DFT results

r2SCAN run on amorphous InGaZnO4 of low density (5.24 g/cm³), O atom (bonded to 1 In and 2 Ga; 3.80 Å from the defect) at an O vacancy holding one H (charge -1; as H on metal; the missing O was bonded to 2 Ga and 2 Zn; nearest metals Ga at 1.8 Å, Zn at 2.5 Å, Ga at 2.9 Å, In at 3.3 Å and Zn at 3.5 Å) (remark: such values missed their lab check; a learned potential made the glass; it may ionize in a larger cell; metals trap two of the electrons, and in HSE06 such forms are almost never as stable as charge +1; includes a lasting rearrangement of the glass) finished: ¹⁷O quadrupolar coupling constant C_Q = 5.34 MHz, asymmetry η_Q of the quadrupole coupling tensor = 0.28
r2SCAN with semicore states run on amorphous Ga2O3, O atom (bonded to 3 Ga at 1.87 to 1.92 Å), defect-free, quenched sample 2 (remark: such values missed their lab check; a learned potential made the glass) finished: ¹⁷O quadrupolar coupling constant C_Q = 5.86 MHz
HSE06 on r2SCAN geometries run on amorphous 1:1:2 indium-gallium-zinc oxide, O atom (bonded to 3 In and 1 Zn at 1.94 to 2.34 Å), undefected host, quenched structure no. 1 (remark: such values missed their lab check; a learned potential made the glass) finished: ¹⁷O quadrupolar coupling constant C_Q = -3.03 MHz
r2SCAN run on amorphous 4:2:3 indium-gallium-zinc oxide, O atom (bonded to 2 In and 2 Zn; 3.93 Å from the defect) at interstitial H (charge -1; as a hydroxyl; nearest metals Ga at 2.2 Å, Zn at 2.2 Å, Ga at 2.5 Å, Zn at 2.6 Å and In at 3.1 Å) (remark: such values missed their lab check; a learned potential made the glass; metals trap two of the electrons, and in HSE06 such forms are almost never as stable as charge +1; includes a lasting rearrangement of the glass) finished: ¹⁷O quadrupolar coupling constant C_Q = 2.77 MHz, asymmetry η_Q of the quadrupole coupling tensor = 0.83